Computed values

Q: What does hybrid DFT (HSE06) give for the (100) surface of CaRh2Si2 (I4/mmm) (4.0 Å film) (remark: doubtful)?
A: The density of states within about 0.2 eV of the Fermi energy is 0.435 states/eV per atom.

Task: estimate the HISS result for the (010) surface of V3Cu (Cmmm) (7.8 Å film).
Answer: density of states within about 0.2 eV of the Fermi energy 0.560 states/eV per atom

Q: What does DFT (r2SCAN) give for the (11-20) surface of HfTaNb2C4 (R3m) (6.3 Å film)?
A: The density of states within about 0.2 eV of the Fermi energy is 0.391 states/eV per atom.

Task: estimate the DFT (LDA) result for the (001) surface of Y5GeTe4 (I4/m) (12.0 Å film).
Answer: density of states within about 0.2 eV of the Fermi energy 0.535 states/eV per atom

Task: estimate the DFT (r2SCAN) result for Cr3Si4 (I4/mmm).
Answer: density of states within about 0.2 eV of the Fermi energy 0.363 states/eV per atom

Q: What does DFT (r2SCAN) give for HfTi4C2N3 (I4mm)?
A: The density of states within about 0.2 eV of the Fermi energy is 0.335 states/eV per atom.

Task: estimate the DFT (r2SCAN) result for the (110) surface of Ta2Ru3IrAl2 (P4mm) (10.8 Å film).
Answer: density of states within about 0.2 eV of the Fermi energy 0.318 states/eV per atom

Q: What does DFT (r2SCAN) give for the (110) surface of TaCoAl2 (P4/mmm) (12.0 Å film)?
A: The density of states within about 0.2 eV of the Fermi energy is 0.341 states/eV per atom, the spin polarisation in the vicinity of the Fermi level is 17.08 % and the maximum local spin moment is 1.292 μB.

Q: What does DFT (r2SCAN) give for the (100) surface of Nb4CrN5 (I4/m) (3.4 Å film)?
A: The density of states within about 0.2 eV of the Fermi energy is 0.409 states/eV per atom and the spin polarisation in the vicinity of the Fermi level is -27.84 %.

Task: estimate the DFT (r2SCAN) result for the (010) surface of MnIr5 (Cmmm) (5.7 Å film).
Answer: density of states within about 0.2 eV of the Fermi energy 0.984 states/eV per atom, spin polarisation in the vicinity of the Fermi level 20.77 % and maximum local spin moment 3.176 μB

Q: What does AM05 give for the (11-20) surface of Ti4SnBiN2 (P-6m2) (6.4 Å film)?
A: The density of states within about 0.2 eV of the Fermi energy is 0.671 states/eV per atom.

Q: What does BEEF-vdW give for AgCuSn (I4/mmm)?
A: The density of states within about 0.2 eV of the Fermi energy is 0.318 states/eV per atom.

Task: estimate the r2SCAN+SOC result for the (110) surface of Co2Pt3 (I4/mmm) (3.8 Å film).
Answer: density of states within about 0.2 eV of the Fermi energy 0.920 states/eV per atom, maximum local spin moment 2.234 μB and max. abs. orbital moment on a single atom 0.121 μB

Task: estimate the MVS result for the (100) surface of V5Si (Cmmm) (4.1 Å film).
Answer: density of states within about 0.2 eV of the Fermi energy 1.213 states/eV per atom

Task: estimate the MGGAC result for a (010)-cut slab of Nb5Ni (about 13 Å thick ({110} on the underlying cubic axes), with Ta for the outermost Nb).
Answer: density of states within about 0.2 eV of the Fermi energy 1.165 states/eV per atom

Q: What does r2SCAN+D3(BJ) give for a two-dimensional crystal of Pt4SSe4Te3 (Pm) (2 layers)?
A: The density of states within about 0.2 eV of the Fermi energy is 0.231 states/eV per atom.